Formula, Symmetry, Case, Method, Calculated electronic band gap [eV]
barium gold germanide Ba3Au2Ge4, -, "slab cut parallel to the (001) plane, ≈9-Å-thick layer with the outermost Ba substituted by La, indices in the ordered crystal's lattice basis", HSE03, 0.0
Ag2HgSiSe4, "Pmn2_1, #31", -, hybrid DFT (HSE06), 1.0